Task: estimate the DFT (PBE) result for zinc-blende cadmium sulfide ((110) in-plane biaxial strain of -1.5%, no out-of-plane cell relaxation).
Answer: energy relative to the unstrained structure 5.067 meV/atom and average in-plane normal stress (+ tensile, − compressive) -1.958 GPa

Q: What does DFT (PBE) give for Li$_{2}$LaCd (No. 225)?
A: The D$_{calc}$ is 4.706 g cm⁻³, the mean nearest-neighbour (NN) spacing is 3.121 Å, the lattice constant a is 7.207 Å and the Cd-site bond length averaged over the 8 nearest neighbours is 3.121 Å.

Q: What does PET-OMat-S (machine-learned potential) give for ordered Mg$_{0.25}$Zn$_{0.75}$Te (No. 38) ((001) in-plane biaxial strain of -0.75%)?
A: The mean atomic volume is 30.6 Å3/atom.

Q: What does PBE0@PBE give for ordered In$_{0.5}$Al$_{0.5}$P (No. 115) (-1% [001] uniaxial strain)?
A: The theoretical E$_{g}$^dir is 3.123 eV.
Experiment gives In0.5Al0.5P (alloy, F-43m) a smallest direct gap of 2.61 eV (film, 6e+17 carriers per cm³, p-type cladding layer in laser structure, photoreflectance).

Q: What does DFT (PBEsol) give for ScGaN2 (R-3m) (+0.5% biaxial strain in the (0001) plane)?
A: The mean atomic volume is 10.3 Å3/atom.

Q: What does DFT (PBE) give for KScCd$_{2}$F$_{8}$ (No. 8)?
A: The mean atomic volume is 19.3 Å3/atom.

Q: What does DFT (PBE) give for B2 AlRh (constrained to the FeRh lattice)?
A: The ν$_{H}$ is 0.298, the longitudinal wave speed c$_{L}$ in a polycrystal is 6.236 km s⁻¹, the transverse elastic wave velocity in the polycrystal is 3.345 km s⁻¹ and the Debye temperature (elastic) is 465.6 K.

Task: estimate the DFT (PBEsol) result for Li$_{2}$NiAlO$_{4}$ (No. 12).
Answer: net magnetic moment μ 0.12 μB/atom

Task: estimate the TPSS result for sulfur (No. 221) (+0.5% [111] uniaxial strain).
Answer: electronic DOS in a window of about ±0.2 eV centered on the Fermi energy 0.471 states/eV per atom and Fermi velocity averaged over the Fermi surface 14.80 10⁵ m/s

Task: estimate the revPBE result for Cu2O (Pn-3m) (remark: without LO-TO splitting).
Answer: highest Γ-point phonon frequency 591 cm⁻¹
Experimentally, it has a highest zone-centre phonon of 79 meV (Γ4- (Γ15-) mode).

Task: estimate the GW (G₀W₀@PBE) result for SnBr4 (P-43m).
Answer: theoretical E$_{g}$^dir 4.098 eV

Q: What does DFT (PBEsol) give for Ti$_{2}$NbTa$_{2}$C$_{5}$ (No. 160) (-1% [0001] uniaxial strain)?
A: The lattice constant a is 3.115 Å, the c lattice constant is 37.55 Å, the D$_{calc}$ is 9.639 g cm⁻³, the mean nearest-neighbour (NN) spacing is 2.183 Å, the shortest Ti nearest-neighbour distance is 2.166 Å and the longest Ti bond length in the first coordination shell is 2.178 Å.